{"formula": "trigonal Ba1 Ir1 O6 Ti1", "sg": "P312", "xc": "r²SCAN", "bulk/shear modulus ratio": 2.64, "speed of sound (longitudinal) [km/s]": 5.02, "S-wave velocity V_S [km/s]": 2.52, "average acoustic velocity [km/s]": 2.82, "θ_Debye [K]": 341, "κ_min [W m-1 K-1]": 0.92}